DFT results

## hexagonal MgNi (P6₃/mmc), neutral carbon interstitial defect, 36-atom cell
r2SCAN+rVV10 results
density of states within about 0.4 eV of the Fermi level: 0.603 states/eV per atom

## MnRhP (P31m), Cu substituting for Rh, 1 in 9
DFT-HSE06 results
density of states within about 0.4 eV of the Fermi level: 0.329 states/eV per atom
spin polarisation near the Fermi level: -12.35 %
net spin moment of the cell: 31.79 μB
largest spin moment on one atom: 3.945 μB